Task: estimate the r²SCAN0 result for ZnCdTe₂ (P3m1, trigonal).
Answer: theoretical band gap 2.49 eV

Q: What does PBE give for CdHgZnSe3 (P3m1) (remark: without LO-TO splitting)?
A: The highest zone-center phonon is 204 cm⁻¹.